{"compound": "Nb4CN2", "space_group": "I-4m2, #119", "system": "oxygen at the nitrogen position (site 2 of 2), site fraction 1/10", "method": "MACE-MPA-0 (machine-learned potential)", "substitution energy [eV]": -0.75}
{"compound": "Co2AlSi2", "space_group": "P-3m1, #164", "system": "gallium at the aluminum position, site fraction 1/6", "method": "DFT (PBE)", "substitution energy [eV]": 0.61}
{"compound": "LaYO3", "space_group": "R32", "system": "Ba substituting for Y, 1 in 6", "method": "r²SCAN+rVV10", "substitution energy [eV]": 4.67}
{"compound": "Pt2Al3", "space_group": "P-3m1", "system": "Pd substituting for Pt, 1 in 12", "method": "DFT-LDA", "remark": "doubtful: it includes the strain energy of another functional's geometry", "substitution energy [eV]": 0.49}
{"compound": "NiTe2", "space_group": "C2/m", "system": "Co substituting for Ni, under -0.75% of biaxial strain in the (10-10) plane, 1 in 8", "method": "DFT-LDA", "remark": "doubtful: it includes the strain energy of another functional's geometry", "substitution energy [eV]": 0.01}
{"compound": "cubic Laves phase HfMo2", "system": "zirconium at the hafnium position, site fraction 1/8", "method": "DFT (PBEsol)", "substitution energy [eV]": 0.09}
{"compound": "cadmium aluminum selenide (CdAl2Se4)", "space_group": "I41/amd, #141", "system": "silver at the cadmium position, site fraction 1/4", "method": "PET-OMAD-S (machine-learned potential)", "substitution energy [eV]": 1.16}
{"compound": "RhB", "space_group": "P63/mmc", "system": "C substituting for B, 1 in 16", "method": "MACE-MPA-0 (machine-learned potential)", "substitution energy [eV]": 2.26}